Computed values

PBEsol gives TaTiV₂O₈ (Cm) (-3% (001) biaxial strain, out-of-plane dimension fixed) a max. atomic spin moment m_s of 0.979 μ_B and an average in-plane stress (tensile positive) of -16.32 GPa.
HSE03 predicts that Li₂CdMn₃O₈ (R3̄m) ((112̄0)-plane biaxial strain: +3%) has a max. atomic spin moment m_s of 2.757 μ_B.
WC predicts that a sheet of BiVBr6 (+3% uniaxial strain along a shortest lattice vector) has a max. atomic spin moment m_s of 1.856 μ_B.
PBEsol predicts that VOF (R-3m) has a max. atomic spin moment m_s of 1.585 μ_B.
PBE+U gives Cs₃RbFe₂O₅ (C2/c) a max. atomic spin moment m_s of 4.110 μ_B.
r²SCAN gives RuFeAl₂ (P4/mmm) (remark: doubtful) a max. atomic spin moment m_s of 2.055 μ_B.
Experimentally, unstrained MnAl (τ, P4/mmm) has an ordered moment of 1.94 μB (for Mn). LDA predicts that manganese aluminum (Pm3̄m) (with the lattice vectors of MnFe) has a max. atomic spin moment m_s of 1.500 μ_B.
PBEsol gives Sc₂FeSe₄ (Fd3̄m) a max. atomic spin moment m_s of 3.254 μ_B.
r2SCAN0 predicts that LiCr₃O₈ (Pnnm) (+2% [001] uniaxial strain) (remark: not the ground state) has a max. atomic spin moment m_s of 2.432 μ_B.
PBE+U predicts that GdMnIn₄ (Cmcm) has a max. atomic spin moment m_s of 7.010 μ_B.
LDA predicts that MgNiO₂ (R3̄m) has a max. atomic spin moment m_s of 1.492 μ_B.
LDA gives Li₂CuMn₃O₈ (R3̄m) a max. atomic spin moment m_s of 2.611 μ_B.